Simulation summary

- CoNiAs2 (space group #164), (11-20) face, 3.6 Å thick film: optB86b-vdW (remark: doubtful: it includes the strain energy of another functional's geometry) E_surf 0.87 J m-2
- α-GeTe (space group R3m), (11-20) surface, 4.2 Å film: GGA-PBEsol (remark: doubtful: it includes the strain energy of another functional's geometry) E_surf 0.30 J m-2
- RuPdSi4 (space group R-3m), (11-20) surface, 6.0 Å film: PET-OMat-S (machine-learned potential) E_surf 1.14 J m-2
- LaNiBN (space group #129), (100) face, 5.6 Å thick film: SevenNet-l3i5 (machine-learned potential) E_surf 1.33 J m-2
- Hf2N2S (space group P63/mmc), (11-20) surface, 3.6 Å film: PET-OMAD-S (machine-learned potential) E_surf 1.54 J m-2
- TiMoSi2 (space group #31), (100) face, 5.9 Å thick film: PET-MAD-S 1.6 (machine-learned potential) E_surf 1.94 J m-2
- ZrMoP2 (space group P-6m2), (11-20) surface, 8.2 Å film: GGA-PBE (remark: doubtful: it includes the strain energy of another functional's geometry) E_surf 2.09 J m-2
- YInTeSe (space group #160), (11-20) face, 8.4 Å thick film: GGA-PBEsol E_surf 0.55 J m-2
- Zr2CS MAX phase, (11-20) face, 5.1 Å thick film: GGA-PBE E_surf 2.15 J m-2
- LiZn (space group #221), (110) face, 17.2 Å thick film: GGA-PBE (remark: doubtful: it includes the strain energy of another functional's geometry) E_surf 0.56 J m-2
- In2AlAsSb2 (space group Imm2), (010) surface, 19.8 Å film: r²SCAN E_surf 0.47 J m-2
- α-cristobalite SiO2, (110) face, 10.5 Å thick film: DFT-LDA E_surf 3.09 J m-2; vs measured: SiO2 (amorphous): mean surface energy 0.27 J/m² (surface enthalpy)